ZrCu$_2$Zn (F-43m) by r2SCAN meta-GGA → Zr 4d PDOS at E$_F$ (states/eV/Zr atom) 0.84, Cu 3d PDOS at E$_F$ (states/eV/Cu atom) 0.11, Zn 3d PDOS at E$_F$ (states/eV/Zn atom) 0.015
Zr$_6$Sb$_2$As (Amm2) by r2SCAN meta-GGA → ρλ along the worst axis 25.1 ×10⁻¹⁶ Ω m²
Ge$_5$SbTe$_7$ (Cm) by r2SCAN+rVV10 → N(E$_F$) 0.41 per eV per atom
LaNi$_{12}$ (I4/mmm) by r2SCAN meta-GGA → N(E$_F$) 1.13 per eV per atom